## Sm<sub>2</sub>SiO<sub>4</sub>Te (space group No. 57), 300 K
r²SCAN results
a-axis phonon thermal conductivity κ<sub>ph</sub>: 2.7 W/m-K
b-direction phonon thermal conductivity k<sub>ph</sub>: 3.3 W/m-K
lattice thermal conductivity along the c axis: 2.1 W/m-K

## ordered BaSe<sub>0.5</sub>S<sub>0.5</sub> (space group No. 59), 300 K
r2SCAN+rVV10 results
lattice thermal conductivity along the a axis within a single 100 nm grain: 3.3 W/m-K
lattice contribution to the thermal conductivity along b within one grain of size 100 nm: 3.4 W/m-K
single-grain lattice thermal conductivity κ<sub>l</sub> (c axis, 100 nm grain): 3.0 W/m-K

## wurtz-stannite Cu<sub>2</sub>CdSiS<sub>4</sub>
r²SCAN results
remark: signs depend on the cell's orientation
second-order NLO tensor element d<sub>33</sub>: 6.72 pm/V
second-order NLO tensor element d<sub>32</sub>: 0.63 pm/V
second-order NLO tensor element d<sub>31</sub>: -0.10 pm/V

## potassium lutetium double phosphate (space group No. 11)
r²SCAN results
electronic dielectric constant: 2.63
ionic permittivity: 5.41
refr. index: 1.62
double refraction: 0.040
reflectance in the transparent region below the gap: 0.056
electronic polarisability: 16.9 Å³ per formula unit

## ThTe<sub>2</sub>I<sub>2</sub> (space group No. 12)
r2SCAN+rVV10 results
RMS atomic displacement (I, a axis, 298 K): 0.142 Å
RMS atomic displacement (I, b axis, 298 K): 0.155 Å
u<sub>rms</sub>,∥c(I, 298 K): 0.132 Å

## CaLa<sub>2</sub>Se<sub>4</sub> (space group No. 122)
r²SCAN results
remark: signs depend on the cell's orientation
second-order NLO tensor element d<sub>14</sub>: 7.38 pm/V

## Ir2Si (space group Pnma)
r²SCAN results
average vibrational frequency of the iridium atoms: 137 1/cm
average vibrational frequency of the silicon atoms: 322 1/cm

## BaBiO<sub>2</sub>I (space group No. 63), holes
r2SCAN + SOC results
S at carrier concentration 1e+18 cm⁻³ and T = 900 K: 783 uV/K
S at carrier concentration 1e+19 cm⁻³ and T = 900 K: 585 uV/K
S at carrier concentration 1e+20 cm⁻³ and T = 900 K: 387 uV/K
S at carrier concentration 1e+21 cm⁻³ and T = 900 K: 200 uV/K

## LuIrSi (space group No. 62), holes
r2SCAN + SOC results
remark: The undoped crystal's own electrons and holes change the coefficient by 10 μV/K or more up to 10²¹ per cm³ at 300 K, up to 10²¹ at 600 K and up to 10²¹ at 900 K, and the second set's often at heavier doping and lower temperature too. Those values, of which some even have their sign reversed, hang on the overlap, and on giving electrons and holes the same relaxation time. HSE06 gives these bands no gap
S at carrier concentration 1e+18 cm⁻³ and T = 600 K: -10 uV/K
S at carrier concentration 1e+19 cm⁻³ and T = 600 K: -10 uV/K
S at carrier concentration 1e+20 cm⁻³ and T = 600 K: -10 uV/K
S at carrier concentration 1e+21 cm⁻³ and T = 600 K: -9 uV/K

## Ag2HgSnTe3S (space group Cm, No. 8), conduction electrons
r2SCAN + SOC results
remark: The undoped crystal's own electrons and holes change the coefficient by 10 μV/K or more up to 10¹⁸ per cm³ at 300 K, up to 10¹⁹ at 600 K and up to 10¹⁹ at 900 K, and the second set's often at heavier doping and lower temperature too. Those values hang on the gap, and on giving electrons and holes the same relaxation time. r2SCAN usually makes a gap too narrow. HSE06 gives these bands a gap of 0.43 eV
peak thermoelectric power factor per relaxation time at room temperature: 3.8 ×10¹⁰ W/(m K² s)
peak thermoelectric power factor per relaxation time at 600 K: 13 ×10¹⁰ W/(m K² s)
peak thermoelectric power factor per relaxation time at 900 K: 26 ×10¹⁰ W/(m K² s)

## titanium trisulfide (space group No. 11)
r²SCAN results
temperature coefficient of the valence band edge at room temperature (fixed lattice): 0.14 meV/K
shift of the valence band top due to zero-point vibrations in a fixed cell: 34 meV
valence band edge shift at room temperature (fixed lattice): 60 meV

## MnIn<sub>2</sub>F<sub>8</sub> (space group No. 12)
r2SCAN+U results
√⟨u²⟩ per Cartesian component for Mn at 298 K: 0.092 Å
√⟨u²⟩ per Cartesian component for In at 298 K: 0.085 Å
√⟨u²⟩ per Cartesian component for F at 298 K: 0.127 Å

## ZnSnSb2 (space group I-42d)
r2SCAN+rVV10 results
average vibrational frequency of the zinc atoms: 143 1/cm
average vibrational frequency of the tin atoms: 127 1/cm
average vibrational frequency of the antimony atoms: 123 1/cm

## hafnium tin carbide MAX phase (space group No. 194)
r²SCAN results
vibrational Helmholtz energy A<sub>vib</sub> at 50 K: 44 meV per atom
vibrational Helmholtz energy A<sub>vib</sub> at 100 K: 41 meV per atom
vibrational Helmholtz energy A<sub>vib</sub> at 200 K: 24 meV per atom
vibrational Helmholtz energy A<sub>vib</sub> at 298 K: -3 meV per atom
vibrational Helmholtz energy A<sub>vib</sub> at 600 K: -124 meV per atom
vibrational Helmholtz energy A<sub>vib</sub> at 1000 K: -343 meV per atom

## MnGa<sub>4</sub>O<sub>8</sub> (space group No. 12), 600 K
r2SCAN+U results
Λ<sub>median</sub> of heat-carrying phonons: 27 nm
median heat-carrier speed: 3.7 km/s
median relaxation time τ of the heat carriers: 6.7 ps

## CrSnVO<sub>6</sub> (space group No. 102)
r2SCAN+U results
mean on-site interatomic force constant (IFC) for Cr: 332 N/m
mean on-site interatomic force constant (IFC) for Sn: 397 N/m
mean on-site interatomic force constant (IFC) for V: 320 N/m
mean on-site interatomic force constant (IFC) for O: 224 N/m